harmonic transition-state theory on optB88-vdW//rev-vdW-DF2 run on HCOOH* → COOH* + H* on Mo(110) precovered with 10.7 F/nm², in-plane cell area 1.12 nm² (remark: the same calculation in rev-vdW-DF2 missed its lab check on clean surfaces' barriers; the layer rearranges into a higher form than its reference, and a lower one may exist; the layer has a lower arrangement that the search missed; the barrier may be too high, as the path starts above the reactants' lowest state) finished: log10 of the forward rate constant in s⁻¹ (200 °C) = 8.5, log10 of the forward rate constant in s⁻¹ (300 °C) = 9.3, log10 of the forward rate constant in s⁻¹ (400 °C) = 9.8, log10 of the backward rate constant in s⁻¹ (300 °C, per site at unit coverages) = 3.6